{"formula": "Ti5Cu8Al3", "sg": "Pm-3m", "xc": "DFT-r2SCAN", "largest atomic moment [μB]": 0.97, "magnetisation [T]": 0.14, "size of the spin polarisation at Fermi level [%]": 5, "lead of parallel spins over the best other order [meV per magnetic atom]": 25.7}
{"formula": "Ba5Ti2Re2O13", "sg": "Cmcm", "xc": "DFT-r2SCAN", "largest atomic moment [μB]": 1.26, "magnetisation [T]": 0.00, "lead of parallel spins over the best other order [meV per magnetic atom]": -156}
{"formula": "YPtTiTe5", "sg": "Cmc21", "xc": "r2SCAN+rVV10", "largest atomic moment [μB]": 0.64, "magnetisation [T]": 0.00, "size of the spin polarisation at Fermi level [%]": 0.00, "lead of parallel spins over the best other order [meV per magnetic atom]": -7}
{"formula": "SrHoCuFeO5", "sg": "P4mm", "xc": "r2SCAN+U", "remark": "4f moments left out", "largest atomic moment [μB]": 3.72, "magnetisation [T]": 0.00, "lead of parallel spins over the best other order [meV per magnetic atom]": -128}
{"formula": "Mn4Cu", "sg": "I4/mmm", "measured": "Mn0.8Cu0.2 (alloy, γ (tetragonal, fct), I4/mmm): ordered moment = 1.06 μB (for Mn, 4.2 K, neutron diffraction)", "xc": "DFT-r2SCAN", "largest atomic moment [μB]": 3.76, "magnetisation [T]": 0.00, "size of the spin polarisation at Fermi level [%]": 0.00, "lead of parallel spins over the best other order [meV per magnetic atom]": -264}
{"formula": "Ba2RhO5", "sg": "Pnma", "xc": "DFT-r2SCAN", "largest atomic moment [μB]": 1.14, "magnetisation [T]": 0.00, "lead of parallel spins over the best other order [meV per magnetic atom]": -17}
{"formula": "Cu3Zn2O5", "sg": "C2/m", "xc": "r2SCAN+rVV10", "largest atomic moment [μB]": 0.57, "magnetisation [T]": 0.00, "lead of parallel spins over the best other order [meV per magnetic atom]": -114}
{"formula": "Ge2IrO6", "sg": "Pbcn", "xc": "DFT-r2SCAN", "largest atomic moment [μB]": 0.38, "magnetisation [T]": 0.00, "lead of parallel spins over the best other order [meV per magnetic atom]": -11}
{"formula": "LiCa2Mn2P3", "sg": "P63/mmc", "xc": "DFT-r2SCAN", "largest atomic moment [μB]": 3.78, "magnetisation [T]": 0.00, "lead of parallel spins over the best other order [meV per magnetic atom]": -408}
{"formula": "Mn5GaN2", "sg": "Cmcm", "xc": "DFT-r2SCAN", "largest atomic moment [μB]": 3.24, "magnetisation [T]": 0.80, "size of the spin polarisation at Fermi level [%]": 8, "lead of parallel spins over the best other order [meV per magnetic atom]": -117}
{"formula": "Bi2NiHfO6", "sg": "P-1", "xc": "r2SCAN+U+rVV10", "largest atomic moment [μB]": 1.66, "magnetisation [T]": 0.00, "lead of parallel spins over the best other order [meV per magnetic atom]": -58}
{"formula": "Mn5PtAs2", "sg": "P-4m2", "xc": "r2SCAN+rVV10", "remark": "the magnetic order is undecided", "largest atomic moment [μB]": 4.03, "magnetisation [T]": 0.00, "size of the spin polarisation at Fermi level [%]": 0.00, "lead of parallel spins over the best other order [meV per magnetic atom]": -150}
{"formula": "Fe2Co2B", "sg": "Pmma", "measured": "Fe2Co2B (amorphous): saturation magnetisation = 1.499 T", "xc": "DFT-r2SCAN", "largest atomic moment [μB]": 3.01, "magnetisation [T]": 1.97, "size of the spin polarisation at Fermi level [%]": 10, "lead of parallel spins over the best other order [meV per magnetic atom]": 129}
{"formula": "NiPd2F6", "sg": "P42/mnm", "xc": "r2SCAN+U", "largest atomic moment [μB]": 1.72, "magnetisation [T]": 0.00, "lead of parallel spins over the best other order [meV per magnetic atom]": -62}
{"formula": "Sr3Nb2As4", "sg": "P21/c", "xc": "DFT-r2SCAN", "largest atomic moment [μB]": 0.43, "magnetisation [T]": 0.00, "lead of parallel spins over the best other order [meV per magnetic atom]": -21}
{"formula": "Fe2ScSbS5", "sg": "C2/m", "xc": "r2SCAN+rVV10", "largest atomic moment [μB]": 3.17, "magnetisation [T]": 0.00, "lead of parallel spins over the best other order [meV per magnetic atom]": -139}